* Ta₄Pd [I4/m], external pressure of 7.5 GPa: GGA-PBEsol volume 16.5 A^3/atom
* MgHg₄Zn₃S₈ [P3m1]: r²SCAN volume 23.1 A^3/atom